* Mg3(TeO3)2Br2 (C2/m): HSE theoretical least direct gap 4.52 eV, theoretical band gap with spin-orbit coupling 4.43 eV, theoretical least direct gap with spin-orbit coupling 4.46 eV
* tetragonal CaMnSi (P4/nmm): r²SCAN+rVV10 theoretical least direct gap 0.12 eV
* orthorhombic Ca$_{2}$InAlO$_{5}$ (Cmc2$_{1}$): r²SCAN theoretical least direct gap 3.88 eV
* La2OSe2 (Cmc21): HSE theoretical least direct gap 2.98 eV, theoretical band gap with spin-orbit coupling 2.71 eV